- nickel cobalt sulfide (space group Fd-3m, No. 227): r²SCAN total magnetic moment per atom 0.0 μ_B/atom
- KTaF6 (space group P42/mcm): r²SCAN total magnetic moment per atom 0.0 μ_B/atom
- Be$_2$Ni$_2$B$_3$ (space group C2/c, No. 15): PBE total magnetic moment per atom 0.0 μ_B/atom
- CaLu3ON3 (space group P4/mmm, tetragonal): r²SCAN total magnetic moment per atom 0.0 μ_B/atom
- barium monoxide (space group R3m, No. 160): r²SCAN total magnetic moment per atom 0.0 μ_B/atom
- VCrTeBr$_3$ (space group Pmc2$_1$, No. 26): r2SCAN+U+rVV10 total magnetic moment per atom 1.0 μ_B/atom
- boron subphosphide (space group R-3m, No. 166): PBE total magnetic moment per atom 0.0 μ_B/atom
- Rh$_4$Ni$_7$H$_4$ (space group I4/mmm, No. 139): r²SCAN (remark: the magnetic order is undecided) total magnetic moment per atom 0.4 μ_B/atom
- Rb3Zr2Cl9 (space group P63/mmc): r2SCAN+rVV10 total magnetic moment per atom 0.0 μ_B/atom
- InRbO$_2$ (space group I-42d, No. 122): r²SCAN total magnetic moment per atom 0.0 μ_B/atom
- CuMg2ScS4 (space group P4/mmm): r²SCAN total magnetic moment per atom 0.0 μ_B/atom
- ZnPtF6 (space group R-3): r²SCAN total magnetic moment per atom 0.0 μ_B/atom